r2SCAN gives Tm5Ge3C (P6_3/mcm) a volume of 21.2 Å³/atom.
r2SCAN predicts that SnZn3Ba2Ge4 (P-4m2) has a volume of 23.2 Å³/atom.
r2SCAN gives AlZr (P4/mmm) a volume of 19.2 Å³/atom.
r2SCAN predicts that Be2NaRb3H8 (P-3m1) has a volume of 15.1 Å³/atom.
r²SCAN+U predicts that LiSrWF8 (I-4) has a volume of 13.2 Å³/atom.
r²SCAN+U gives Co2LiF6 (P4_2nm) a volume of 10.8 Å³/atom.
r2SCAN gives Ga5Zn6 (C2/m) a volume of 16.6 Å³/atom.
r2SCAN predicts that Zn3Pt4PdLa2 (P-4m2) has a volume of 19.2 Å³/atom.
r²SCAN+rVV10 predicts that La4Y3MgTe8 (R-3m) has a volume of 31.0 Å³/atom.
r2SCAN predicts that Ni4CrSc (F-43m) has a volume of 12.8 Å³/atom.
r2SCAN predicts that Ca2Ni7ZnAs3 (I-4m2) has a volume of 14.8 Å³/atom.
r²SCAN+U predicts that K4Na2Fe(HF2)3F6 (P2) has a volume of 13.1 Å³/atom.
r2SCAN predicts that TaPaK2O6 (P4mm) has a volume of 14.8 Å³/atom.
r²SCAN+rVV10 predicts that Cd2TlRb2Br7 (I4/mmm) has a volume of 33.8 Å³/atom.
r2SCAN gives CoFe12Ge3 (Pm-3m) a volume of 12.0 Å³/atom.
r2SCAN predicts that Ga3PtPd2Hf3 (P-6) has a volume of 17.1 Å³/atom.